Simulation summary

We ran PBEsol on ZnNiTe [P4/nmm, tetragonal] and found that its mean atomic volume is 16.9 A^3/atom.